{"formula": "CsRbPdBr3Cl3", "sg": "C2", "xc": "DFT (LDA)", "remark": "doubtful: it includes the strain energy of another functional's geometry", "energy of mixing from CsRbPdCl6 and CsRbPdBr6 in the F-43m structure [meV/atom]": 4.362}